Calculated properties

Within DFT-r2SCAN, AuPtTi (space group No. 129) is found to have a density of states N(E) averaged over approximately E_F ± 0.2 eV of 0.395 states/eV per atom.
Within DFT-r2SCAN, the (110) AgAuGaSc surface (space group No. 216) (9.2 Å thick film) is found to have a density of states N(E) averaged over approximately E_F ± 0.2 eV of 0.466 states/eV per atom.
Within DFT-PBEsol, the (10-10) Cu3Ti surface (space group No. 194) (9.2 Å thick film) is found to have a density of states N(E) averaged over approximately E_F ± 0.2 eV of 0.705 states/eV per atom.
the (110) AlIrNiZr surface (space group No. 216) (8.8 Å thick film) was studied in DFT-r2SCAN, where its density of states N(E) averaged over approximately E_F ± 0.2 eV equals 0.622 states/eV per atom.
A (111)-cut slab of Al2BIr6 (thickness ≈ 9 Å, indices referred to the ordered cell) was studied in DFT (LDA), where its density of states N(E) averaged over approximately E_F ± 0.2 eV equals 0.897 states/eV per atom.
Within HLE17, the (100) P3Pd4Sr2 surface (space group No. 119) (4.2 Å thick film) is found to have a density of states N(E) averaged over approximately E_F ± 0.2 eV of 0.600 states/eV per atom.
the (100) ordered Ca3Ga0.5Al0.5 surface (space group No. 139) (13.1 Å thick film) was studied in DFT-HSE06 (remark: doubtful), where its density of states N(E) averaged over approximately E_F ± 0.2 eV equals 0.619 states/eV per atom.
the (110) CoCuInSc surface (space group No. 216) (8.8 Å thick film) was studied in DFT-PBEsol, where its density of states N(E) averaged over approximately E_F ± 0.2 eV equals 0.784 states/eV per atom and its maximum spin magnetic moment on a single atom equals 0.000 μ_B.
Within DFT-HSE06, the (311) Au surface (space group No. 229) (3.4 Å thick film) is found to have a density of states N(E) averaged over approximately E_F ± 0.2 eV of 0.316 states/eV per atom.
Within DFT-r2SCAN, the (10-10) Al3Pd4Zr surface (space group No. 166) (3.8 Å thick film) is found to have a density of states N(E) averaged over approximately E_F ± 0.2 eV of 0.621 states/eV per atom.
the (110) PtTa surface (space group No. 129) (11.8 Å thick film) was studied in SCAN+rVV10, where its density of states N(E) averaged over approximately E_F ± 0.2 eV equals 0.605 states/eV per atom.
Within DFT (LDA), Ag5Se4Sr (space group No. 71) is found to have a density of states N(E) averaged over approximately E_F ± 0.2 eV of 0.455 states/eV per atom.
the (100) Ag2Au6In surface (space group No. 12) (8.7 Å thick film) was studied in DFT (LDA), where its density of states N(E) averaged over approximately E_F ± 0.2 eV equals 0.289 states/eV per atom.
Within DFT-r2SCAN, the (110) CaIrO3 surface (space group No. 63) (12.1 Å thick film) is found to have a density of states N(E) averaged over approximately E_F ± 0.2 eV of 0.357 states/eV per atom and a degree of spin polarisation around E_F of -32.66 %.
A (100)-cut slab of Al2TiV (~8 Å thick ({110} of the parent tetragonal lattice), outermost Al replaced by Tl) was studied in DFT-PBEsol, where its density of states N(E) averaged over approximately E_F ± 0.2 eV equals 0.888 states/eV per atom.
the (10-10) Al6La2Pd surface (space group No. 164) (21.0 Å thick film) was studied in TASK, where its density of states N(E) averaged over approximately E_F ± 0.2 eV equals 0.490 states/eV per atom.